Computed values

Task: estimate the HSE06 result for K4Li2AlGaP4 (#23) (under 8 GPa) (remark: doubtful).
Answer: mean electron mass 0.60 electron masses

Q: What does PET-OMat-S (machine-learned potential) give for NiCu (#156) (under 2 GPa)?
A: The volume is 11 Å³ per atom.

Q: What does GLLB-SC give for SnGe3O8 (C2/m)?
A: The mean electron mass is 0.26 electron masses.

Task: estimate the GGA-PBEsol result for Pd3In2Sn3 (#166) (under 10 GPa).
Answer: density of states within about 0.2 eV of the Fermi level 0.365 states/eV per atom